First-principles data

Calculations on the (110) surface of Ca2Pd2Au3 [C2/m] (12.0 Å film) with DFT-HSE06 (remark: doubtful: it includes the strain energy of another functional's geometry) yield a surface energy σ of 1.01 J/m^2.
Calculations on MgPt₂Ni(100) [I4/mmm] (d_slab = 7.8 Å) with DFT-HSE06 (remark: doubtful: it includes the strain energy of another functional's geometry) yield a surface energy σ of 1.72 J/m^2.
With DFT-r2SCAN, we obtain for VCr₈(100) [I4/mmm] (d_slab = 12.7 Å) (remark: doubtful: a missing or small moment may come from starting with too little spin, or none) a surface energy σ of 4.10 J/m^2.
With DFT-r2SCAN, we obtain for the (100) surface of MgSnP [P4/nmm] (8.8 Å film) a surface energy σ of 0.52 J/m^2.
With DFT (LDA), we obtain for the (010) surface of BaIr2In5 [Immm] (11.8 Å film) (remark: doubtful: it includes the strain energy of another functional's geometry) a surface energy σ of 1.07 J/m^2.
Calculations on Co₃Al₄(0001) [R-3m] (d_slab = 19.2 Å) with HSE03 (remark: doubtful: it includes the strain energy of another functional's geometry) yield a surface energy σ of 1.81 J/m^2.
With HSEsol, we obtain for Ta₈Ni(100) [I4/mmm] (d_slab = 9.5 Å) (remark: doubtful: it includes the strain energy of another functional's geometry) a surface energy σ of 3.17 J/m^2.
With DFT-r2SCAN, we obtain for LaOH(11-20) [R-3m] (d_slab = 6.0 Å) a surface energy σ of 0.93 J/m^2.
Calculations on ordered In₀.₄Al₀.₆Sb(100) [I-4m2] (d_slab = 6.7 Å) with DFT-HSE06 yield a surface energy σ of 0.57 J/m^2.
Calculations on the (10-10) surface of YCuIn [P-62m] (12.9 Å film) with HISS (remark: doubtful: it includes the strain energy of another functional's geometry) yield a surface energy σ of 1.47 J/m^2.
With DFT-PBEsol, we obtain for Hf₄AlC₂Te(11-20) [P-6m2] (d_slab = 5.0 Å) a surface energy σ of 2.12 J/m^2.
Calculations on SrLa₂(10-11) [P-3m1] (d_slab = 9.3 Å) with SevenNet-0 (machine-learned potential) yield a surface energy σ of 0.23 J/m^2.
Calculations on Hf₅N₄(10-11) [R-3m] (d_slab = 5.5 Å) with DFT-r2SCAN (remark: doubtful: the cells may differ in a second way, such as a distortion that only some of them made, so their differences needn't come from the stated change) yield a surface energy σ of 2.26 J/m^2.
With DFT-r2SCAN, we obtain for YZrB₄(11-20) [P6/mmm] (d_slab = 8.0 Å) a surface energy σ of 2.87 J/m^2.
Calculations on Ti₃MoIr(001) [Cmcm] (d_slab = 4.4 Å) with DFT-HSE06 (remark: doubtful: it includes the strain energy of another functional's geometry) yield a surface energy σ of 2.35 J/m^2.
Calculations on the (001) surface of LaRhIn2 [Cmcm] (4.0 Å film) with DFT-r2SCAN yield a surface energy σ of 1.24 J/m^2.
With HISS, we obtain for MgNb₂Rh₃(110) [P4/mmm] (d_slab = 4.1 Å) (remark: doubtful: it includes the strain energy of another functional's geometry) a surface energy σ of 2.00 J/m^2.
Calculations on the (111) surface of USn3 [Pm-3m] (7.9 Å film) with r2SCAN+SOC (remark: not the ground state; doubtful: it includes the strain energy of another functional's geometry) yield a surface energy σ of 0.45 J/m^2.
Calculations on rubidium trichlorostannate(100) [P2₁/m] (d_slab = 10.9 Å) with PET-OMAD-S (machine-learned potential) yield a surface energy σ of 0.12 J/m^2.
With MACE-MPA-0 (machine-learned potential), we obtain for Ba₅Mg(100) [C2/m] (d_slab = 6.8 Å) a surface energy σ of 0.21 J/m^2.
With r2SCAN+rVV10, we obtain for WCo₅Pt₆(010) [Cmmm] (d_slab = 17.0 Å) a surface energy σ of 2.59 J/m^2.
Calculations on Sr₂Au(001) [Pnnm] (d_slab = 9.0 Å) with DFT-r2SCAN yield a surface energy σ of 0.55 J/m^2.
With optB88-vdW, we obtain for LaFe₂C₂(010) [Fddd] (d_slab = 6.4 Å) (remark: doubtful: it includes the strain energy of another functional's geometry) a surface energy σ of 1.67 J/m^2.
With r2SCAN+rVV10, we obtain for the (010) surface of BaCaO2 [Pnma] (5.5 Å film) a surface energy σ of 1.12 J/m^2.